Computed values

| formula | method | remark | log10 of the forward rate constant in s⁻¹ (200 °C) | log10 of the forward rate constant in s⁻¹ (300 °C) | log10 of the forward rate constant in s⁻¹ (400 °C) | log10 of the backward rate constant in s⁻¹ (300 °C, per site at unit coverages) |
|---|---|---|---|---|---|---|
| adsorbed CCHCHCHCHCC splitting into adsorbed CHCHCHC and CHCC on θ-CuAl2(101) (Al/Cu-terminated) | harmonic transition-state theory on RPBE//rev-vdW-DF2 | the surface itself rearranges; the barrier may be far too high, as the path may not begin at the reactant's lowest pose | -4.8 | -1.8 | 0.4 | 3.5 |